DFT results

* alpha-alumina (R$\bar{3}$c), Ar interstitial: r²SCAN (remark: the guest may have taken a host atom's site; this charge state isn't settled; may be far off, from a poor partition) Bader charge of the Ar atom (defect charge +4) -0.09 e
* zircon-type ZrSiO$_{4}$, Ar interstitial: r²SCAN (remark: the guest may have taken a host atom's site) Bader charge of the Ar atom (defect charge +2) 0.00 e
* ZrO2 (P42/nmc), interstitial Ar: r²SCAN Bader charge of the Ar atom (defect charge +4) 0.01 e, Bader charge of the Ar atom (defect charge +2) -0.01 e, Bader charge of the Ar atom (defect charge 0) -0.05 e, Bader charge of the Ar atom (defect charge -1) -0.13 e
* GeSi$_{3}$ (P$\bar{4}$m2), Ar interstitial, ordered phase of the alloy: r²SCAN (remark: may be far off, from a poor partition) Bader charge of the Ar atom (defect charge 0) -0.22 e
* wurtzite GaN (P63mc), interstitial Ar: r²SCAN Bader charge of the Ar atom (defect charge +2) -0.07 e, Bader charge of the Ar atom (defect charge +1) -0.05 e, Bader charge of the Ar atom (defect charge 0) -0.09 e
* cubic yttrium oxide, Ar interstitial: r²SCAN Bader charge of the Ar atom (defect charge 0) -0.05 e
* rhombohedral barium titanate (R3m), Ar interstitial: r²SCAN (remark: the guest may have taken a host atom's site) Bader charge of the Ar atom (defect charge +3) -0.03 e, Bader charge of the Ar atom (defect charge +2) -0.02 e, Bader charge of the Ar atom (defect charge 0) -0.04 e
* zinc-blende gallium arsenide, Ar interstitial: r²SCAN Bader charge of the Ar atom (defect charge 0) -0.17 e